{"formula": "CuAu-ordered AlGaN2", "sg": "P-4m2", "xc": "DFT-LDA", "a-axis length [Å]": 3.120, "cell parameter along the c axis [Å]": 4.391}
{"formula": "YMn₆Sn₂Ge₄", "sg": "P6̄m2", "xc": "DFT (PBEsol)", "remark": "doubtful: it includes the strain energy of another functional's geometry", "ΔE_mix vs. P6/mmm YMn₆Sn₆ and P6/mmm YMn₆Ge₆ [meV/atom]": 67.63}
{"formula": "Cd₃Br₂Cl₄", "sg": "P1̄", "xc": "PBE+D3(BJ)", "average nearest-neighbor distance around Br (CN = 3) [Å]": 2.772}
{"formula": "Al₂B₂AsP₂Sb", "sg": "P1", "xc": "DFT (PBEsol)", "volume per atom [Å³ per atom]": 17.7}
{"formula": "inverse perovskite Ca₃PbO", "case": "Mn dopant on a Pb site, 1 in 8", "xc": "BLYP", "remark": "doubtful: the moment doesn't fit the electron count, so bands are partly filled on this k-mesh", "net spin magnetic moment per cell [Bohr magnetons]": 4.023, "maximum local spin moment [Bohr magnetons]": 4.309}
{"formula": "InGa4As4Sb", "sg": "R3m", "case": "(11-20) surface, 4.1 Å film", "xc": "PBE+D3(BJ)", "conduction band minimum below the vacuum level [eV]": 3.53}
{"formula": "Al₂GaN₃", "sg": "I4/mmm", "case": "C dopant on a N site (next to 2 Al and 4 Ga), 1 in 15", "xc": "DFT-LDA", "remark": "doubtful: the moment doesn't fit the electron count, so bands are partly filled on this k-mesh", "net spin magnetic moment per cell [Bohr magnetons]": 0.848, "maximum local spin moment [Bohr magnetons]": 0.266}
{"formula": "GeSiO4", "sg": "Cmmm", "case": "(010) surface, 9.2 Å film", "xc": "r2SCAN meta-GGA", "surface energy [J m-2]": 1.39}